We ran TM on Ti5Se2S2 [C2/m] (remark: doubtful: it includes the strain energy of another functional's geometry) and found that its energy of mixing from Ti5Se4 and Ti5S4 in the I4/m structure is -4.471 meV/atom.